Calculated properties

Formula, Space group, System, Functional, Surface energy [J/m²]
intermetallic ScCoSn, Pnma, (201) facet, r2SCAN meta-GGA, 1.44